{"formula": "rhodium metal", "sg": "Fm-3m, #225", "case": "Sn replacing Rh at the coherent twin interface with (111) twin plane", "xc": "RPBE on r2SCAN geometries", "remark": "not checked against measurements", "ΔE_seg (site adjacent to the fault plane, nearest position, negative = segregation favored) [eV]": -0.040, "ΔE_seg (most favorable site near the fault, negative = segregation favored) [eV]": -0.045}
{"formula": "ZrO2", "sg": "P42/nmc", "case": "interstitial Si", "xc": "DFT (r2SCAN)", "Bader charge of the Si atom in charge state +4 [e]": 3.30}
{"formula": "transformation of H3PO4 + Si(OH)(OSiH3)2(NHSiH3) into Si(OH)(OSiH3)(NHSiH3)(OP(O)(OH)2) + SiH3(OH) with H2O as the solvent", "case": "in pure water, 1 M undissociated molecules, continuum solvation only", "xc": "DLPNO-CCSD(T)/CBS//B3LYP-D4 plus ωB97M-V/SMD solvation", "remark": "checked against only a few measurements", "Δ_rG(25 °C) [kJ mol⁻¹]": 10.0}
{"formula": "one Cu adatom on freestanding perfect 1H-MoS2 monolayer with the in-plane lattice expanded by 2% biaxially", "case": "at its final position after adsorption", "xc": "r2SCAN+rVV10", "remark": "the spin state depends on the k-mesh", "local magnetic moment on the Cu atom from Hirshfeld partitioning [μB]": 0.03, "total spin moment M_tot [μB]": 1}
{"formula": "germanium-I", "case": "C-vacancy complex, net magnetization 1 μB (q = -1), 2 μB (q = -2)", "xc": "DD-r2SCAN", "remark": "the spin is unsure; depends on the cell's size; such values missed their lab check", "vertical photoluminescence energy for electron capture at charge -1 [eV]": 0.28, "vertical photoionisation energy for electron release from charge state -2 [eV]": 0.37, "vertical emission energy for radiative hole capture at charge state -2 [eV]": 0.33, "vertical photoionization energy for hole emission from charge state -1 [eV]": 0.43}
{"formula": "(210) slab in vacuum with 14 cation layers cleaved from bulk rock-salt MgO (space group Fm-3m)", "case": "adsorbate-free", "xc": "r2SCAN on r2SCAN+rVV10 geometries", "remark": "not checked against measurements", "E_surf (mean of both faces) [J m-2]": 1.9, "energy relative to the bulk rock salt (Fm-3m) phase [meV per cation]": 326.1, "absolute vacuum-level difference between the two surfaces [eV]": 0.00}
{"formula": "a-HfO2 slab with 6.7 surface OH per nm²", "case": "reaction OH* + FC6H4NH2 → C6H5FN* + H2O, 1.19 nm² of surface per supercell", "xc": "rev-vdW-DF2//r2SCAN+rVV10", "remark": "not checked against measurements; one patch of a glass that a learned potential made", "reaction energy from the separated reactants to the adsorbed products [eV]": -0.19, "overall reaction energy, separated reactants to separated products [eV]": 0.65, "ΔE_rxn (separated reactants → separated products, surface annealed) [eV]": 0.34, "E_des of the gaseous product [eV]": 0.84}
{"formula": "native oxide of tungsten, modeled as amorphous WO3 with 4.1 OH per nm²", "case": "reaction O-H* + Hf(NMe2)4 → O-Hf(NMe2)3* + HNMe2 (Hf(NMe2)4 = tetrakis(dimethylamido)hafnium) at a full inhibitor layer of acetic acid (bound by AcOH + OH* → C2H3O2* + H2O; 3.4 per nm²), cell footprint 1.46 nm², gas pressure set to 10 Pa", "xc": "transition-state theory on optB88-vdW//r2SCAN+rVV10", "remark": "not checked against measurements; from a constrained structure, not a true saddle; may be too low, as electrons probably enter the slab's coarsely sampled conduction band; one patch of a glass that a learned potential made; the true top may be higher; with estimated vibrations", "Arrhenius activation energy E_a with the adsorbed state as initial state, T = 250 °C [eV]": 0.69, "log k (base 10, k in s⁻¹) for the surface reaction from the adsorbed state at 250 °C": 6.8, "base-10 logarithm of the reverse rate coefficient in s⁻¹ at 250 °C": 4.4, "log10 of the reaction probability per surface collision at 250 °C": -0.8}
{"formula": "cubic SrTiO3", "sg": "Pm-3m", "case": "As on O's site", "xc": "r2SCAN with HSE06 band edges", "remark": "the host's gap is unsure; this method missed its lab check", "transition level ε(3+/+) measured from the VBM [eV]": 2.43, "transition level ε(3+/+) measured down from the CBM [eV]": 0.90, "transition level ε(+/-) measured from the VBM [eV]": 2.53, "transition level ε(+/-) measured down from the CBM [eV]": 0.81}
{"formula": "otherwise bare Si(001)-(2×1)", "case": "reaction H* + Br* → HBr(g) (recombinative desorption) at neighbouring atoms of two dimers in one row (Si-H and Ge-Br), slab model with a 2.36 nm² lateral cell", "xc": "r2SCAN+rVV10", "remark": "not checked against measurements; a state with two lone dangling bonds may have a lower, spin-polarized form", "ΔE_rxn (separated products) [eV]": 2.35}
{"formula": "bare Pt(111)", "case": "tetrakis(dimethylamido)hafnium adsorbed on a full inhibitor layer of butanethiol (bound by BuSH → C4H9S* + ½ H2; 5.4 per nm²), 1.67 nm² cell", "xc": "rev-vdW-DF2//r2SCAN+rVV10", "remark": "not checked against measurements", "adsorption energy of the intact molecule, negative when bound [eV]": -0.52}
{"formula": "single S-for-W substitution in a freestanding 2H-WS2 monolayer strained in plane to ε_xx = ε_yy = +4%", "xc": "hybrid DFT (HSE06)", "remark": "such values missed their lab check", "transition level ε(+/0) measured from the VBM [eV]": -0.20, "transition level ε(+/0) measured down from the CBM [eV]": 1.58, "(+1/0) transition level referenced to vacuum [eV]": -6.09}
{"formula": "p(2×2) asymmetric-dimer reconstruction of clean Si(100)", "case": "C atom (bonded to H and 2 C, and to Si of the surface; one of 2 alike) of intact adsorbed thiophene, adsorption density 0.85 nm⁻²", "xc": "r2SCAN on r2SCAN+rVV10 geometries", "Bader charge on C in the ground state [e]": -0.51, "Bader charge on C in the core-hole state, including the charge of the hole [e]": -1.20, "increase in the adsorbate's Bader electron population with the core hole (an overestimate of the charge transfer)": 0.50}
{"formula": "aqueous cleavage of the Ge-O bond of Ge(OH)3-OSi(OH)3 (a cluster model of SiGe's oxide) by H2O2 (keeping its O-O bond)", "case": "plus 3 explicit H2O, etchant conc. 1 M, proceeding associatively", "xc": "ωB97M-V/SMD//B3LYP-D4", "remark": "this method missed its lab check", "ΔG of the product complex vs. separated reactants (25 °C) [kJ mol⁻¹]": 38.0}
{"formula": "bare Ru(0001)", "case": "reaction Ru(PhEt)(Et-chd) → Ru(PhEt)* + Et-chd* (Ru(PhEt)(Et-chd) = (1-ethyl-1,4-cyclohexadiene)(ethylbenzene)ruthenium) at a full inhibitor layer of (dimethylamino)trimethylsilane (bound by SiMe3(NMe2) → SiC5H14N* + ½ H2; 1.9 per nm²), less one molecule per cell,, 1.57 nm² cell, gas at 10 Pa", "xc": "transition-state theory on optB88-vdW//r2SCAN+rVV10", "remark": "not checked against measurements; from a constrained structure, not a true saddle; the inhibitors move aside, over an unknown barrier; with estimated vibrations", "Arrhenius activation energy E_a with the adsorbed state as initial state, T = 250 °C [eV]": 0.65, "log k (base 10, k in s⁻¹) for the surface reaction from the adsorbed state at 250 °C": 6.9, "base-10 logarithm of the reverse rate coefficient in s⁻¹ at 250 °C": 3.2, "lg(r_f / s⁻¹) per site, reverse reaction excluded, T = 250 °C": 4.1}
{"formula": "an adlayer of CH on Mo(321)", "case": "1.11 nm² cell", "xc": "RPBE//rev-vdW-DF2", "E_f per adsorbate at 0.9 nm⁻² (average, referenced to CH4(g) and H2(g)) [eV]": 0.86, "E_f per adsorbate at 3.6 nm⁻² (average, referenced to CH4(g) and H2(g)) [eV]": 0.78, "E_f per adsorbate at 5.4 nm⁻² (average, referenced to CH4(g) and H2(g)) [eV]": 0.75, "E_f per adsorbate at 7.2 nm⁻² (average, referenced to CH4(g) and H2(g)) [eV]": 0.83}
{"formula": "substitutional W at a site 2.2 Å below the Ir(111) surface", "xc": "RPBE on rescaled rev-vdW-DF2 geometries", "remark": "the same calculation in rev-vdW-DF2 missed its lab check on pure metals", "substitution energy of W for Ir relative to bulk W and bulk Ir [eV]": -1.74, "impurity segregation energy, E(this site) − E(same site type 4.4 Å deep) [eV]": -0.49}
{"formula": "bare W(110) slab", "case": "reaction Hf(NEtMe)4 → C12H31HfN4* + H* (by C-H scission; Hf(NEtMe)4 = tetrakis(ethylmethylamido)hafnium) at a full inhibitor layer of acetic acid (bound by AcOH → C2H3O2* + ½ H2; 7.4 per nm²), less one molecule per cell,, 1.48 nm² of surface per supercell", "xc": "optB88-vdW//r2SCAN+rVV10", "remark": "not checked against measurements; an unconfirmed saddle", "E_TS − E(separated reactants) [eV]": 1.32, "activation barrier relative to the adsorbed state [eV]": 2.10, "transition-state energy difference between the inhibited and uninhibited surfaces (inhibited − uninhibited, each at its best site) [eV]": 4.04}
{"formula": "Cu occupying W sites at the coincidence-lattice interface of tetragonal WSi2(110) against Ti-terminated TiN(111)", "case": "areal solute density 1/0.71 nm⁻², commensurate 4:9 surface cells, θ = 0.2°, ε(TiN) = 1.2%, 0.4%", "xc": "DFT (r2SCAN)", "remark": "not checked against measurements; an idealized interface, with no sites tried inside the TiN", "E_seg,min (from a substitutional site in bulk WSi2, negative if bound) [eV]": -2.44}
{"formula": "NO* on Si-terminated CoSi2(111)", "xc": "rev-vdW-DF2", "minimum bond length from adsorbed-species nitrogen to surface silicon [Å]": 1.84, "minimum bond length from adsorbed-species nitrogen to surface cobalt [Å]": 1.84, "minimum bond length from adsorbed-species oxygen to surface silicon [Å]": 1.81, "N–O bond distance in the adsorbate [Å]": 1.38}
{"formula": "an adlayer of atomic Sc on Sc/Si-terminated ScSi(010) (axes c < a < b)", "case": "1.16 nm² cell", "xc": "rev-vdW-DF2", "remark": "not checked against measurements; the program warned about an electronic state", "E_form per adsorbate (mean, 10.3 nm⁻², μ_Sc = bulk Sc) [eV]": 0.23}
{"formula": "isolated neutral B–B diatomic system", "case": "lowest state identified, spin-unrestricted SCF", "xc": "scalar-relativistic ωB97M-V", "remark": "unlike r2SCAN's", "2M_S at R = 1 Å": 0.00}
{"formula": "gaseous ZnCl2(py)", "case": "name: dichloro(pyridine)zinc", "xc": "ωB97X-D3(BJ)", "center-to-ligand Zn-Cl separation [Å]": 2.152, "Zn–N separation [Å]": 2.071, "∠Cl–Zn–Cl [deg]": 145, "bond angle ∠(Cl–Zn–N) [deg]": 108}
{"formula": "amorphous InGaZnO4 quenched at 3 K/ps", "case": "Zn atom (bonded to 4 O; 3.16 Å from the defect) at an O vacancy (charge 0; the missing O was bonded to 2 In and 1 Ga; nearest metals Ga at 1.5 Å, In at 1.8 Å, In at 2.4 Å, Zn at 3.2 Å and Zn at 3.2 Å)", "xc": "LAK on r2SCAN geometries", "remark": "such values missed their lab check; a learned potential made the glass", "⁶⁷Zn C_Q [MHz]": 20.7}
{"formula": "B-niobium(V) oxide", "case": "substitutional Y on the Nb site", "xc": "DD-RSH-CAM", "remark": "a further charge may be stable", "highest stable charge q [e]": 0.00, "lowest stable charge state q [e]": -2}
{"formula": "Si vacancy near the interface of pseudomorphic Si0.75Ge0.25 on Si(001)", "case": "2.0 Å into the Si from interface 1, at a site bonded to 4 Si, Fermi level at the VBM of Si0.75Ge0.25, against Si", "xc": "DFT (r2SCAN)", "remark": "one site in one model; not checked against measurements", "defect formation energy in charge state -2 [eV]": 4.55}
{"formula": "alpha-GeTe", "sg": "R3m", "case": "Ta on Ge's site", "xc": "r2SCAN+rVV10 with HSE06 band edges", "remark": "spin-orbit coupling matters here, and is left out; less sure for a partly filled d or f shell; this method missed its lab check", "transition level ε(+/-) measured from the VBM [eV]": 0.50, "transition level ε(+/-) measured down from the CBM [eV]": 0.22}
{"formula": "aqueous cleavage of the Si-O bond of Si(CH2Cl)(OH)2-OSiH3 (a cluster model of a low-k film or a silane's monolayer) by HF with H3O⁺", "case": "with 3 extra water molecules treated explicitly, 1 mol L⁻¹ preassembled etchant, via an associative pathway", "xc": "ωB97M-V/C-PCM//B3LYP-D4", "remark": "this method missed its lab check", "activation free energy at 25 °C (largest rise from the reactants or any earlier minimum) [kJ mol⁻¹]": 78.5, "log10 k (Eyring, per bond, k in s⁻¹, 25 °C, 1 M preassociated etchant)": -1.0}
{"formula": "Li2AgSn", "sg": "F-43m, #216", "case": "(110)-oriented single crystal, current in the (110) plane at 90° to [1-10], completely diffuse boundary scattering at the surfaces", "xc": "r2SCAN + a Boltzmann size-effect model", "remark": "not checked against measurements; its bulk resistivity comes from a calculation that missed its lab check", "line resistivity at 295 K (5 nm CD, aspect ratio 1) [μΩ cm]": 32.0, "line resistivity at 295 K (10 nm CD, aspect ratio 1) [μΩ cm]": 20.7, "line resistivity at 295 K (20 nm CD, aspect ratio 1) [μΩ cm]": 14.8}
{"formula": "the reaction cyclo[CH2CH2CH2CHCHCH]* → chd* + H* on Ru/Si-terminated CsCl-type RuSi(110)", "case": "chd: 1,3-cyclohexadiene", "xc": "harmonic transition-state theory on r2SCAN+rVV10//rev-vdW-DF2", "remark": "the same calculation in rev-vdW-DF2 missed its lab check on barriers", "log10(k_f/s⁻¹) at 200 °C": 6.6, "log10(k_f/s⁻¹) at 300 °C": 7.7, "log10(k_f/s⁻¹) at 400 °C": 8.5, "log10 of the reverse rate constant in s⁻¹ at 300 °C, per site at unit coverages": 5.9}
{"formula": "free pair of neutral helium and titanium atoms", "case": "b = 0 trajectory on the lowest electronic state found, as a function of relative translational energy", "xc": "scalar-relativistic PBE0", "remark": "not checked against measurements", "distance of closest approach at 1 eV [Å]": 1.575, "distance of closest approach at 3 eV [Å]": 1.337, "distance of closest approach at 10 eV [Å]": 1.070, "distance of closest approach at 30 eV [Å]": 0.812, "distance of closest approach at 100 eV [Å]": 0.547, "distance of closest approach at 300 eV [Å]": 0.3666}
{"formula": "C at the coincidence interface of Ru(0001) with TiN(001)", "case": "one solute atom per 1.01 nm², matched at 16:11 surface cells, rotated by 4.3°, TiN strained by 3.1% and -0.2%", "xc": "DFT (r2SCAN)", "remark": "not checked against measurements; an idealized interface, with no sites tried inside the TiN", "segregation energy from interstitial solution in bulk ruthenium to the energetically most favourable site (negative if bound) [eV]": -0.91}